Formula; Symmetry; Method; Volume [Å³/atom]
Al3GaSb4; P-43m; PBE+D4; 29.1